Simulation summary

HSE06+D3 predicts that CuAgN$_2$C$_2$O$_2$ (No. 12) (remark: doubtful: two programs disagree under rVV10) has a unit-cell parameter b of 4.045 Å.
GGA-PBEsol predicts that dolomite-type SrMgC$_2$O$_6$ (+2% biaxial strain in the (0001) plane) has a lowest zone-centre optic mode frequency (negative when imaginary) of 88.98 cm⁻¹, a one-third of the trace of the high-frequency dielectric tensor of 2.772, a static refractive index n(0) averaged over directions of 1.665 and an extraordinary minus ordinary refractive index of -0.193.
MGGAC predicts that Sr$_4$AsBiO (No. 107) (remark: doubtful) has a hole conductivity effective mass (directional harmonic mean) of 0.412 m0.
r2SCAN meta-GGA gives InGa3Al2P6 (Cm) a hole conductivity effective mass (directional harmonic mean) of 0.291 m0.
GGA-PBEsol gives Mo2GeSi3 (Cm) a theoretical band gap of 0.00 eV.
r2SCAN meta-GGA predicts that Li$_2$BaSe$_2$ (No. 139) has a hole conductivity effective mass (directional harmonic mean) of 0.652 m0.
SOGGA11-X gives ordered Mg$_{0.5}$Zn$_{0.5}$Se (No. 160) (+3% biaxial strain in the (0001) plane) a theoretical direct band gap of 4.122 eV.
rev-vdW-DF2 gives Sr$_2$Ca$_2$Ru$_4$SiGe$_3$ (No. 107) (+1.6% biaxial strain in the (001) plane) a theoretical band gap of 0.00 eV.
HSE06 hybrid DFT predicts that GeP2 (Pa-3) has a cell volume per atom of 17.3 Å³/atom.
r2SCAN meta-GGA predicts that Ba$_6$S$_5$Te (No. 12) has a hole conductivity effective mass (directional harmonic mean) of 0.638 m0.
r2SCAN meta-GGA gives BaLaAg$_2$Zn$_2$ (No. 164) a density of states N(E) averaged over approximately E$_F$ ± 0.2 eV of 0.702 states/eV per atom, a direction-averaged ω$_p$ of 4.089 eV, a bare in-plane plasma frequency ω$_p$,ab of 4.717 eV, an unscreened plasma frequency along c of 2.378 eV, a product of resistivity and electron mean free path, averaged over directions of 16.88 10⁻¹⁶ Ω m² and a basal-plane resistivity scaling figure of merit (ρ$_{0λ}$) of 13.00 10⁻¹⁶ Ω m².
GGA-PBEsol predicts that Al$_5$NAs$_4$ (No. 44) has a Debye temperature (elastic) of 417.9 K.
GGA-PBEsol gives Pb5STe4 (R-3m) a lowest zone-centre optic mode frequency (negative when imaginary) of 30.49 cm⁻¹, an isotropic average of the lattice thermal conductivity tensor at 300 K of 1.312 W/mK, a basal-plane (⊥ c) lattice thermal conductivity at T = 300 K of 1.254 W/mK, a κ$_L$ along the c axis at 300 K of 1.430 W/mK and a κ$_l$,avg (300 K, no isotope scattering) of 1.315 W/mK.
HSE03+SOC gives SrAu$_2$Zn (No. 166) a density of states N(E) averaged over approximately E$_F$ ± 0.2 eV of 0.362 states/eV per atom and a mean Fermi velocity ⟨v$_F$⟩ of 8.454 10⁵ m/s.
mTASK gives K2NaTaO8 (I-42m) a conduction-band effective mass of 5.69 m0.
SevenNet-l3i5 (machine-learned potential) predicts that Ta$_2$W$_2$Mo (No. 107) has a cell volume per atom of 16.8 Å³/atom.